When Co on Rh's site in Rh in Fm-3m is calculated with RPBE, the on-site magnetic moment of the Co point defect, component along the net moment of the supercell is 1.89 μB.